HSE06 predicts that Mn on Si's site in 4H-SiC (P63mc) (on the hexagonal site of Si, net spin 4 μB at charge -1 and 5 μB at charge -2) (remark: such barriers missed their lab check, and real ones can be far lower) has a classical electron capture barrier at charge -1 from the configuration coordinate diagram of 0.29 eV, a Marcus barrier for electron capture in charge state -1 of 0.34 eV and a hole capture barrier from Marcus theory (initial charge state -2) of 2.12 eV.